Calculated properties

crystal	system	theory	remark	work function [eV]
GeSeTe	sheet	GGA-PBEsol	doubtful	5.1
MoNbTe<sub>4</sub>	ultrathin sheet	rSCAN	-	5.1
AmOBr	ultrathin sheet, +0.75% equibiaxial in-plane strain	GGA-PBEsol	doubtful	5.3
ZrSnSe4	sheet, +1% biaxial strain in its plane	LDA	doubtful	6.2
ZrSnS<sub>2</sub>Se<sub>2</sub>	ultrathin sheet, in the SnGeS<sub>2</sub>Se<sub>2</sub> lattice	GGA-PBEsol	doubtful	5.8
NbS<sub>2</sub>	ultrathin sheet, +1% in-plane uniaxial strain perpendicular to the shortest lattice vector	WC	-	5.3
ZrHfS<sub>2</sub>Te<sub>2</sub>	ultrathin sheet, +0.5% in-plane uniaxial strain perpendicular to the shortest lattice vector	HSEsol	-	5.1
PtNbSe<sub>2</sub>Te<sub>2</sub>	ultrathin sheet	optB86b-vdW	doubtful	4.5
ZrW<sub>3</sub>S<sub>7</sub>Se	ultrathin sheet	SCAN	doubtful	6.0
Sn<sub>3</sub>HfSe<sub>8</sub>	ultrathin sheet	GGA-PBEsol	-	5.8